Computed values

[HSE] (010)-oriented TaW surface (P-1), 10.5 Å thin film: work function = 4.1 eV
[r²SCAN] LaScIn (P4/nmm), Zn substituting for In, 1 in 8: density of states within about 0.4 eV of the Fermi level = 1.097 states/eV per atom